First-principles data

Within ωB97M-V/SMD//B3LYP-D4 with no outer waters, [NiF3(H2O)3] (solvent: water) (octahedral, one unpaired electron) is found to have a lowest Ni–F Wiberg bond index of 0.40, a max. WBI(Ni–F) of 0.42, a lowest Wiberg index between nickel and an aqua ligand of 0.18 and a maximum Ni–OH₂ Wiberg bond index of 0.26.

aqueous [NiF2(H2O)4]⁺ (octahedral, doublet) was studied in ωB97M-V/SMD//B3LYP-D4 with no outer waters, where its lowest Ni–F Wiberg bond index equals 0.44, its max. WBI(Ni–F) equals 0.45 and its Wiberg bond order between Ni and coordinated water equals 0.24.